First-principles data

## CdBeF₄ (space group No. 141)
r²SCAN results
E_form: -3.0 eV per atom